Be2Mn (P63/mmc), (10-10) surface, 7.1 Å film
functional: DFT (PBEsol)
remark: doubtful
average nearest-neighbor distance: 2.095 Å
vertical distance between the film's topmost and bottommost nuclei: 6.126 Å
shortest nearest-neighbor distance: 1.954 Å

In2Bi (#187), (11-20)-oriented surface, film thickness 5.4 Å
functional: DFT (PBEsol)
average nearest-neighbor distance: 3.170 Å
vertical distance between the film's topmost and bottommost nuclei: 2.723 Å
shortest nearest-neighbor distance: 3.148 Å

Ni2SeTe (#99), 2D sheet, 3L
functional: PBE+D3(BJ)
average nearest-neighbor distance: 2.398 Å
z_max − z_min of the atomic positions: 14.27 Å
mean layer spacing: 5.499 Å

rock-salt CaTe (Fm-3m), (001) surface, 12.6 Å film
functional: DFT (PBEsol)
average nearest-neighbor distance: 3.114 Å
vertical distance between the film's topmost and bottommost nuclei: 9.631 Å
shortest nearest-neighbor distance: 3.074 Å

HfTiO4 (#4), (001)-oriented surface, film thickness 5.0 Å
functional: DFT (PBEsol)
average nearest-neighbor distance: 1.938 Å
vertical distance between the film's topmost and bottommost nuclei: 4.372 Å
shortest nearest-neighbor distance: 1.890 Å

TaV (#65), (100)-oriented surface, film thickness 9.7 Å
functional: DFT (PBE)
average nearest-neighbor distance: 2.625 Å
vertical distance between the film's topmost and bottommost nuclei: 7.816 Å
shortest nearest-neighbor distance: 2.549 Å

HfO2 (P42/nmc), (100) surface, 3.6 Å film
functional: DFT (PBE)
average nearest-neighbor distance: 2.003 Å
vertical distance between the film's topmost and bottommost nuclei: 1.902 Å
shortest nearest-neighbor distance: 2.003 Å

Al4P2AsSb (R3m), (11-20) surface, 4.1 Å film
functional: r2SCAN meta-GGA
average nearest-neighbor distance: 2.347 Å
vertical distance between the film's topmost and bottommost nuclei: 3.051 Å
shortest nearest-neighbor distance: 2.286 Å